crystal, system, method, total energy per atom referenced to zero strain [meV/atom], applied uniaxial stress (σ > 0 for tension) [GPa]
2H-WSe2, +1.5% [11-20] uniaxial strain, r²SCAN+D3(BJ), 2.619, 2.729